First-principles data

Rh on Pt's site beside a vacancy of Se in free-standing monolayer 1T-PtSe2 by DFT-HSE06 (remark: such sites, shapes and spins missed their lab check) → Rh–Se bond length to the nearest neighbor (q = -1) 2.39 angstrom, Bader net charge on rhodium in charge state -1 0.28 e